When PtS (P4₂/mmc) is calculated with DD-RSH-CAM, the theoretical width of the largest electronic gap close to EF is 1.695 eV and the theoretical energy separation between the highest filled and lowest empty states is 1.695 eV. In the lab, PtS (P42/mmc) shows a band gap of 0.64 eV (tetragonal, B17, polycrystal, thermal gap, p-type).